| formula | case | functional | remark | impurity segregation energy at the most favourable site with respect to a substitutional lattice site in bulk IrAl (negative = exothermic) [eV] |
|---|---|---|---|---|
| S→Al substitution (S in place of Al) at the Σ3 (112)[1-10] symmetric tilt GB in CsCl-structure IrAl | one impurity atom per 0.88 nm² | RPBE | not checked against measurements | -1.40 |